Simulation summary

formula & symmetry & method & result \\
\hline
orthorhombic scandium nickel sulfide Sc7Ni2S2 & Imm2 & r²SCAN & elastic constant C44 38.3 GPa; elastic constant C55 50.1 GPa; elastic constant C66 59.1 GPa \\
monoclinic Ca-La-Pt compound Ca3La2Pt2 & C2/m & r²SCAN & elastic constant C44 14.2 GPa; elastic constant C55 8.1 GPa; elastic constant C66 18.9 GPa; elastic constant C15 -3.5 GPa; elastic constant C25 -2.1 GPa; elastic constant C35 -1.9 GPa \\
La2YIn3Te6 & C2/m & r2SCAN+rVV10 & elastic constant C46 12.4 GPa \\
monoclinic bismuth vanadium oxide Bi4V2O11 & Cm & r²SCAN & elastic constant C44 21.3 GPa; elastic constant C55 41.2 GPa; elastic constant C66 47.1 GPa; elastic constant C15 13.1 GPa; elastic constant C25 3.6 GPa; elastic constant C35 24.5 GPa \\
monoclinic CsTmP4O12·6H2O & C2/c & r²SCAN & elastic constant C44 22.8 GPa; elastic constant C55 21.8 GPa; elastic constant C66 11.9 GPa; elastic constant C15 0.8 GPa; elastic constant C25 3.8 GPa; elastic constant C35 0.5 GPa \\
monoclinic Na3SiO3(OH)·H2O & P2_1/c & r²SCAN & elastic constant C44 25.6 GPa; elastic constant C55 24.6 GPa; elastic constant C66 37.3 GPa; elastic constant C15 4.7 GPa; elastic constant C25 1.8 GPa; elastic constant C35 -3.7 GPa \\
monoclinic platinum rhodium telluride PtRhTe4 & P2/m & r2SCAN+rVV10 & elastic constant C11 62.8 GPa; elastic constant C12 32.4 GPa; elastic constant C13 31.9 GPa; elastic constant C22 147 GPa; elastic constant C23 56.4 GPa; elastic constant C33 144 GPa \\
ScZrSi & P-62m & r²SCAN & elastic constant C11 197 GPa; elastic constant C12 71.4 GPa; elastic constant C13 74.3 GPa; elastic constant C33 157 GPa; elastic constant C44 85.4 GPa \\
triclinic Ca2P2O7·2H2O & - & r²SCAN & elastic constant C44 29.8 GPa; elastic constant C55 24.2 GPa; elastic constant C66 32.9 GPa; elastic constant C14 2.9 GPa; elastic constant C15 1.7 GPa; elastic constant C16 3.7 GPa \\
monoclinic Cu2Sb2S5 & C2/m & r2SCAN+rVV10 & elastic constant C46 -2.9 GPa \\
monoclinic LaSeS & P2_1/c & r²SCAN & elastic constant C46 1.9 GPa \\
orthorhombic Y-Pd compound Y3Pd5 & Cmcm & r²SCAN & elastic constant C11 159 GPa; elastic constant C12 79.5 GPa; elastic constant C13 85.5 GPa; elastic constant C22 151 GPa; elastic constant C23 86.0 GPa; elastic constant C33 154 GPa \\
monoclinic Lu2GeO5 & C2/c & r²SCAN & elastic constant C44 54.2 GPa; elastic constant C55 77.0 GPa; elastic constant C66 49.4 GPa; elastic constant C15 -12.2 GPa; elastic constant C25 -0.5 GPa; elastic constant C35 22.3 GPa \\
SrZn(CN2)2 & Cmcm & r²SCAN & elastic constant C44 7.2 GPa; elastic constant C55 23.8 GPa; elastic constant C66 4.4 GPa \\
tetragonal Sr-Ni-Ga compound SrNi2Ga2 & P4/nmm & r²SCAN & elastic constant C11 138 GPa; elastic constant C12 48.0 GPa; elastic constant C13 74.0 GPa; elastic constant C33 104 GPa; elastic constant C44 36.3 GPa; elastic constant C66 14.5 GPa \\
monoclinic yttrium copper tin sulfide YCuSnS3 & P2_1/m & r²SCAN & elastic constant C44 9.5 GPa; elastic constant C55 29.8 GPa; elastic constant C66 29.0 GPa; elastic constant C15 -7.5 GPa; elastic constant C25 2.0 GPa; elastic constant C35 -3.8 GPa \\
Na2P2S6 & P21/m & r²SCAN & elastic constant C46 0.5 GPa \\
CaMoB3 & P21/m & r²SCAN & elastic constant C11 360 GPa; elastic constant C12 44.5 GPa; elastic constant C13 96.1 GPa; elastic constant C22 453 GPa; elastic constant C23 81.3 GPa; elastic constant C33 335 GPa \\
monoclinic palladium bismuth phosphide Pd8BiP2 & C2/m & r²SCAN & elastic constant C46 -6.1 GPa \\
orthorhombic Sr-Ag-Au compound Sr3Ag3Au2 & Cmcm & r²SCAN & elastic constant C11 65.9 GPa; elastic constant C12 26.3 GPa; elastic constant C13 36.3 GPa; elastic constant C22 55.5 GPa; elastic constant C23 22.8 GPa; elastic constant C33 54.9 GPa \\
orthorhombic Sc-Zr-Al compound Sc2ZrAl3 & Imma & r²SCAN & elastic constant C44 91.2 GPa; elastic constant C55 34.7 GPa; elastic constant C66 90.0 GPa \\
Ti9SnO20 & C2/m & r²SCAN & elastic constant C11 427 GPa; elastic constant C12 144 GPa; elastic constant C13 131 GPa; elastic constant C22 383 GPa; elastic constant C23 90.3 GPa; elastic constant C33 336 GPa \\
anatase hafnium(IV) oxide & I4_1/amd & r²SCAN & elastic constant C11 371 GPa; elastic constant C12 106 GPa; elastic constant C13 147 GPa; elastic constant C33 236 GPa; elastic constant C44 27.0 GPa; elastic constant C66 41.9 GPa \\
trigonal europium iridium phosphide EuIr2P2 & P3_221 & r²SCAN & elastic constant C11 204 GPa; elastic constant C12 125 GPa; elastic constant C13 107 GPa; elastic constant C33 265 GPa; elastic constant C44 69.3 GPa; elastic constant C14 10.0 GPa \\